First-principles data

When the Bi_Se defect in NbSn4S8Se2 [P-3m1, trigonal] (site fraction 1/6) is calculated with rVV10 (remark: doubtful: the cells may differ in a second way, such as a distortion that only some of them made, so their differences needn't come from the stated change), the average DOS within approximately ±0.4 eV of the Fermi level is 0.231 states/eV per atom.

We ran DFT-PBEsol on Mo4AlGeC2 [Amm2] and found that its volume is 13.1 A^3/atom.

We ran r2SCAN+D3(BJ) on LiLuS2 [R-3m, rhombohedral] and found that its computed largest energy gap near the Fermi level is 2.294 eV and its computed energy gap between occupied and unoccupied states is 2.294 eV.

When a neutral Fe-on-Si antisite in TiFeSi [Pnma] (24-atom cell, from the pure elements) is calculated with BEEF-vdW (remark: doubtful: it includes the strain energy of another functional's geometry), the formation enthalpy is 2.66 eV.